Simulation summary

Q: What does DFT-HSE06 give for Ti₃ZnBi₂Sr₂O₁₂ (C2, monoclinic)?
A: The computed minimum direct energy gap is 4.21 eV.

Task: estimate the DFT-r2SCAN result for GaCs₃S₃ (C2/m, monoclinic).
Answer: volume per atom 36 Å^3/atom

Q: What does r²SCAN+U give for V₃NbO₁₀ (Pc, monoclinic)?
A: The volume per atom is 11 Å^3/atom.

Q: What does DFT-PBEsol give for Re₂SiO₆ (P3̄1m, trigonal)?
A: The volume per atom is 9 Å^3/atom.

Task: estimate the DFT-r2SCAN result for ZnAg₂GeTe₄ (I4̄, tetragonal).
Answer: formation energy -0.2 eV atom⁻¹

Task: estimate the DFT-r2SCAN result for 12H AlON polytypoid (Al₆O₃N₄) (P6₃/mmc, hexagonal).
Answer: electronic part of the relative permittivity (εel) 3.78, frequency of the lowest-lying optic mode at the zone centre 64 cm^-1, highest zone-centre phonon wavenumber with the longitudinal-optical (LO) correction 973 cm^-1 and mean polar phonon frequency 312 cm^-1

Q: What does DFT-r2SCAN give for the Sc₂PrBaTlSe₂S₄ (130) surface (Cc, monoclinic)?
A: The surface energy is 0.5 J/m2.

Task: estimate the DFT-r2SCAN result for FeMn₂Si₆ (P4/mmm, tetragonal).
Answer: magnetic moment 0.0 μ_B/atom

Q: What does DFT-r2SCAN give for Th3P4-type Th₃As₄?
A: The mass density is 9.37 g/cm3, the energy relative to competing phases is -115 meV per atom and the cohesive energy of the solid is 5.74 eV atom⁻¹.

Q: What does r²SCAN+rVV10 give for GaIn₃LiP₃TeS (Imm2, orthorhombic) (temperature: 300)?
A: The lattice thermal conductivity along the c axis at 300 K (BTE, r2SCAN) is 3.08 W/(m K).

Q: What does DFT-r2SCAN give for PdMgAs (I4/mmm, tetragonal)?
A: The formation energy is -0.4 eV atom⁻¹.

Task: estimate the DFT-r2SCAN result for CoMn₃ThP₁₂ (R3̄, rhombohedral).
Answer: mass density 5.63 g/cm3, energy relative to competing phases 49 meV per atom, cohesive energy of the solid 4.14 eV atom⁻¹ and electronic density of states at the Fermi level N(EF) 0.02 per eV per atom